{"compound": "two-atom system of uncharged C and Pd in free space", "system": "lowest electronic state found, head-on collision, vs. center-of-mass energy", "method": "scalar-relativistic ωB97M-V", "remark": "not checked against measurements", "minimum interatomic separation R_min in a collision at 1 eV [Å]": 1.344, "minimum interatomic separation R_min in a collision at 3 eV [Å]": 1.284, "minimum interatomic separation R_min in a collision at 10 eV [Å]": 1.160, "minimum interatomic separation R_min in a collision at 30 eV [Å]": 0.998, "minimum interatomic separation R_min in a collision at 100 eV [Å]": 0.798, "minimum interatomic separation R_min in a collision at 300 eV [Å]": 0.615}
{"compound": "two-atom system of uncharged Fe and Y in free space", "system": "lowest electronic state found, head-on collision, vs. center-of-mass energy", "method": "scalar-relativistic ωB97M-V", "remark": "not checked against measurements", "minimum interatomic separation R_min in a collision at 1 eV [Å]": 1.750, "minimum interatomic separation R_min in a collision at 3 eV [Å]": 1.616, "minimum interatomic separation R_min in a collision at 10 eV [Å]": 1.418, "minimum interatomic separation R_min in a collision at 30 eV [Å]": 1.227, "minimum interatomic separation R_min in a collision at 100 eV [Å]": 0.998, "minimum interatomic separation R_min in a collision at 300 eV [Å]": 0.797}
{"compound": "isolated Co⁰–Co⁰ atom pair", "system": "lowest electronic state found, head-on collision, vs. center-of-mass energy", "method": "scalar-relativistic MP2", "remark": "not checked against measurements", "minimum interatomic separation R_min in a collision at 100 eV [Å]": 0.910, "minimum interatomic separation R_min in a collision at 300 eV [Å]": 0.712, "minimum interatomic separation R_min in a collision at 1000 eV [Å]": 0.520, "minimum interatomic separation R_min in a collision at 3000 eV [Å]": 0.3695}
{"compound": "two-atom system of uncharged Sc and Pb in free space", "system": "lowest electronic state found, head-on collision, vs. center-of-mass energy", "method": "scalar-relativistic ωB97M-V", "remark": "not checked against measurements", "minimum interatomic separation R_min in a collision at 300 eV [Å]": 0.895, "minimum interatomic separation R_min in a collision at 1000 eV [Å]": 0.649, "minimum interatomic separation R_min in a collision at 3000 eV [Å]": 0.4591}
{"compound": "two-atom system of uncharged Si and Cr in free space", "system": "lowest electronic state found, head-on collision, vs. center-of-mass energy", "method": "scalar-relativistic CCSD(T)", "remark": "not checked against measurements; less sure, as one determinant describes the pair poorly", "minimum interatomic separation R_min in a collision at 300 eV [Å]": 0.675}
{"compound": "two-atom system of uncharged Co and Ba in free space", "system": "lowest electronic state found, head-on collision, vs. center-of-mass energy", "method": "scalar-relativistic PBE0", "remark": "not checked against measurements", "minimum interatomic separation R_min in a collision at 1000 eV [Å]": 0.629, "minimum interatomic separation R_min in a collision at 3000 eV [Å]": 0.452}
{"compound": "two-atom system of uncharged H and K in free space", "system": "lowest electronic state found, head-on collision, vs. center-of-mass energy", "method": "scalar-relativistic MP2", "remark": "not checked against measurements", "minimum interatomic separation R_min in a collision at 1 eV [Å]": 1.441, "minimum interatomic separation R_min in a collision at 3 eV [Å]": 1.272, "minimum interatomic separation R_min in a collision at 10 eV [Å]": 0.967, "minimum interatomic separation R_min in a collision at 30 eV [Å]": 0.677, "minimum interatomic separation R_min in a collision at 100 eV [Å]": 0.4438, "minimum interatomic separation R_min in a collision at 1000 eV [Å]": 0.1303}
{"compound": "two-atom system of uncharged Cu and Nb in free space", "system": "lowest electronic state found, head-on collision, vs. center-of-mass energy", "method": "scalar-relativistic CCSD(T)", "remark": "not checked against measurements", "minimum interatomic separation R_min in a collision at 1 eV [Å]": 1.842, "minimum interatomic separation R_min in a collision at 3 eV [Å]": 1.720, "minimum interatomic separation R_min in a collision at 10 eV [Å]": 1.508, "minimum interatomic separation R_min in a collision at 300 eV [Å]": 0.809, "minimum interatomic separation R_min in a collision at 1000 eV [Å]": 0.604, "minimum interatomic separation R_min in a collision at 3000 eV [Å]": 0.4258}
{"compound": "two-atom system of uncharged Rh and Ir in free space", "system": "lowest electronic state found, head-on collision, vs. center-of-mass energy", "method": "scalar-relativistic CCSD(T)", "remark": "not checked against measurements; lacks spin-orbit coupling, which matters here", "minimum interatomic separation R_min in a collision at 1 eV [Å]": 1.793, "minimum interatomic separation R_min in a collision at 3 eV [Å]": 1.726, "minimum interatomic separation R_min in a collision at 10 eV [Å]": 1.593, "minimum interatomic separation R_min in a collision at 30 eV [Å]": 1.409, "minimum interatomic separation R_min in a collision at 100 eV [Å]": 1.178}
{"compound": "two-atom system of uncharged Sc and Mn in free space", "system": "lowest electronic state found, head-on collision, vs. center-of-mass energy", "method": "scalar-relativistic CCSD(T)", "remark": "not checked against measurements; less sure, as one determinant describes the pair poorly", "minimum interatomic separation R_min in a collision at 3 eV [Å]": 1.594, "minimum interatomic separation R_min in a collision at 10 eV [Å]": 1.338}
{"compound": "two-atom system of uncharged I and Ba in free space", "system": "lowest electronic state found, head-on collision, vs. center-of-mass energy", "method": "scalar-relativistic ωB97M-V", "remark": "not checked against measurements", "minimum interatomic separation R_min in a collision at 1 eV [Å]": 2.316, "minimum interatomic separation R_min in a collision at 3 eV [Å]": 2.217, "minimum interatomic separation R_min in a collision at 10 eV [Å]": 2.006, "minimum interatomic separation R_min in a collision at 30 eV [Å]": 1.725, "minimum interatomic separation R_min in a collision at 100 eV [Å]": 1.356, "minimum interatomic separation R_min in a collision at 300 eV [Å]": 1.039}
{"compound": "two-atom system of uncharged Au and Hg in free space", "system": "lowest electronic state found, head-on collision, vs. center-of-mass energy", "method": "scalar-relativistic PBE0", "remark": "not checked against measurements", "minimum interatomic separation R_min in a collision at 1 eV [Å]": 2.186, "minimum interatomic separation R_min in a collision at 3 eV [Å]": 2.044, "minimum interatomic separation R_min in a collision at 10 eV [Å]": 1.829, "minimum interatomic separation R_min in a collision at 30 eV [Å]": 1.594, "minimum interatomic separation R_min in a collision at 100 eV [Å]": 1.311, "minimum interatomic separation R_min in a collision at 300 eV [Å]": 1.053}
{"compound": "two-atom system of uncharged B and Co in free space", "system": "lowest electronic state found, head-on collision, vs. center-of-mass energy", "method": "scalar-relativistic ωB97M-V", "remark": "not checked against measurements", "minimum interatomic separation R_min in a collision at 1 eV [Å]": 1.271, "minimum interatomic separation R_min in a collision at 3 eV [Å]": 1.190, "minimum interatomic separation R_min in a collision at 10 eV [Å]": 1.043, "minimum interatomic separation R_min in a collision at 30 eV [Å]": 0.872, "minimum interatomic separation R_min in a collision at 100 eV [Å]": 0.676, "minimum interatomic separation R_min in a collision at 300 eV [Å]": 0.4977}
{"compound": "an isolated pair of neutral Ti and Cs atoms", "system": "lowest electronic state found, head-on collision, by centre-of-mass energy", "method": "scalar-relativistic ωB97M-V", "remark": "not checked against measurements", "minimum interatomic separation R_min in a collision at 1000 eV [Å]": 0.615, "minimum interatomic separation R_min in a collision at 3000 eV [Å]": 0.432}
{"compound": "two-atom system of uncharged Cl and Cs in free space", "system": "lowest electronic state found, head-on collision, vs. center-of-mass energy", "method": "scalar-relativistic MP2", "remark": "not checked against measurements", "minimum interatomic separation R_min in a collision at 1000 eV [Å]": 0.595, "minimum interatomic separation R_min in a collision at 3000 eV [Å]": 0.401}
{"compound": "an isolated pair of neutral Y and Hf atoms", "system": "lowest electronic state found, head-on collision, by centre-of-mass energy", "method": "scalar-relativistic PBE0", "remark": "not checked against measurements; lacks spin-orbit coupling, which matters here", "minimum interatomic separation R_min in a collision at 1 eV [Å]": 1.986, "minimum interatomic separation R_min in a collision at 3 eV [Å]": 1.875, "minimum interatomic separation R_min in a collision at 10 eV [Å]": 1.681, "minimum interatomic separation R_min in a collision at 30 eV [Å]": 1.452, "minimum interatomic separation R_min in a collision at 100 eV [Å]": 1.176}